Within r2SCAN meta-GGA, Al4Co5Mo2Ni (No. 139) is found to have a heat of formation of -0.31 eV/atom.